First-principles data

When a Zn atom (neighbours O at 1.92, 1.95, 1.98 and 2.09 Å; nearest metal Ga at 3.07 Å; 2.68 Å from the defect) at an O vacancy with one H 3.4 Å away (charge 0; as H on metal; the missing O was bonded to 1 In, 2 Ga and 1 Zn; the metals nearest to the vacant site are In at 1.8 Å, Zn at 2.0 Å, Ga at 2.5 Å, Ga at 3.2 Å and Ga at 3.3 Å) in amorphous In-Ga-Zn oxide (In:Ga:Zn = 1:2:1) is calculated with DFT (r2SCAN) (remark: not checked against measurements; a learned potential made the glass; the isotropic part lacks core polarization; this form is never the stable one in HSE06), the Fermi contact term a_iso for ⁶⁷Zn is 16.7 MHz, the smallest-magnitude principal value of the ⁶⁷Zn hyperfine tensor is 15.2 MHz, the intermediate-magnitude ⁶⁷Zn A-tensor principal component is 15.9 MHz and the ⁶⁷Zn hyperfine coupling Azz (largest-magnitude principal value) is 19.0 MHz.